compound	space group	theory	remark	result
ordered KSrAs₀.₅P₀.₅	P4̄m2	DFT (PBEsol)	doubtful	directionally averaged hole effective mass (harmonic mean) 1.243 m₀
ordered Cd₀.₄Mg₀.₆S₀.₄Te₀.₆	R3m	r2SCAN+rVV10	-	directionally averaged hole effective mass (harmonic mean) 0.381 m₀
AlNbO4	F-43m	AM05	doubtful	directionally averaged hole effective mass (harmonic mean) 2.201 m₀
BeGePAs	I2₁2₁2₁	DFT (r2SCAN)	-	directionally averaged hole effective mass (harmonic mean) 0.240 m₀; polycrystalline shear modulus in the Voigt-Reuss-Hill approximation 63.87 GPa; Young's modulus (Voigt–Reuss–Hill average) 152.8 GPa; Poisson's ratio (Hill) 0.196; polycrystalline longitudinal elastic wave velocity v_l 6.356 km s⁻¹
ordered Cd₀.₅Zn₀.₅S₀.₂₅Se₀.₇₅	Amm2	DFT-LDA	-	directionally averaged hole effective mass (harmonic mean) 0.162 m₀
ordered Cs₀.₅K₀.₅CdAs	P4mm	WC	doubtful: the gap is so narrow that the bands may be inverted	directionally averaged hole effective mass (harmonic mean) 0.390 m₀
Sn₃BaTe₄	Cmmm	DFT (r2SCAN)	-	directionally averaged hole effective mass (harmonic mean) 0.073 m₀
Sr2ScNbO6	Fm-3m	r2SCAN+D3(BJ)-ATM	doubtful	directionally averaged hole effective mass (harmonic mean) 1.300 m₀
ZnLa₂BaTe₅	I4/mcm	DFT (r2SCAN)	-	directionally averaged hole effective mass (harmonic mean) 0.448 m₀
ordered MgHf₀.₅Zr₀.₅N₂	P2/m	DFT (PBEsol)	-	directionally averaged hole effective mass (harmonic mean) 0.470 m₀; polycrystalline shear modulus in the Voigt-Reuss-Hill approximation 134.8 GPa; Young's modulus (Voigt–Reuss–Hill average) 327.2 GPa; Poisson's ratio (Hill) 0.213; polycrystalline longitudinal elastic wave velocity v_l 7.314 km s⁻¹
ZnCN2	R-3m	GLLB-SC	doubtful	directionally averaged hole effective mass (harmonic mean) 0.901 m₀
Li4Ba2Ca2SbAs3	Cm	SCAN+rVV10	-	directionally averaged hole effective mass (harmonic mean) 0.218 m₀
SrMgNI	P-3m1	TM	doubtful	directionally averaged hole effective mass (harmonic mean) 3.220 m₀
NaICl2	R-3m	LDA (VWN)	-	directionally averaged hole effective mass (harmonic mean) 1.934 m₀
ZnNaRbO₂	C2/c	DFT (PBEsol)	-	directionally averaged hole effective mass (harmonic mean) 1.431 m₀; polycrystalline shear modulus in the Voigt-Reuss-Hill approximation 14.92 GPa; Young's modulus (Voigt–Reuss–Hill average) 41.15 GPa; Poisson's ratio (Hill) 0.380; polycrystalline longitudinal elastic wave velocity v_l 4.187 km s⁻¹
ordered MgAl₁.₅Ga₀.₅O₄	Cm	WC	doubtful	directionally averaged hole effective mass (harmonic mean) 1.281 m₀
YInN2	I41/amd	MVS	-	directionally averaged hole effective mass (harmonic mean) 0.657 m₀
LuHAt₂	P6₃/mmc	r2SCAN+D3(BJ)	-	directionally averaged hole effective mass (harmonic mean) 0.948 m₀
RhKSe₂	R3̄m	DFT (r2SCAN)	-	directionally averaged hole effective mass (harmonic mean) 1.242 m₀
SnMnNa₂Se₄	I4̄	DFT (PBEsol)	-	directionally averaged hole effective mass (harmonic mean) 7.311 m₀; maximum local spin moment 4.113 μ_B
TiZnCu₂S₂Se₂	Fmm2	DFT (PBEsol)	-	directionally averaged hole effective mass (harmonic mean) 0.802 m₀; polycrystalline shear modulus in the Voigt-Reuss-Hill approximation 17.48 GPa; Young's modulus (Voigt–Reuss–Hill average) 48.87 GPa; Poisson's ratio (Hill) 0.398; polycrystalline longitudinal elastic wave velocity v_l 4.605 km s⁻¹
In₆ZnSiN₈	P4̄2m	r2SCAN+D3(BJ)-ATM	doubtful: the gap is so narrow that the bands may be inverted	directionally averaged hole effective mass (harmonic mean) 0.126 m₀
K₄H₄TeS₃	P1	DFT (PBEsol)	-	directionally averaged hole effective mass (harmonic mean) 1.831 m₀; polycrystalline shear modulus in the Voigt-Reuss-Hill approximation 7.83 GPa; Young's modulus (Voigt–Reuss–Hill average) 20.29 GPa; maximum zone-centre vibrational frequency of the computational cell 3950 1/cm; mixing enthalpy with respect to P1 KHTe and P1 KHS 9.423 meV per atom; Poisson's ratio (Hill) 0.296
ordered In₀.₂Ga₀.₈N	Imm2	DFT (PBEsol)	doubtful	directionally averaged hole effective mass (harmonic mean) 0.323 m₀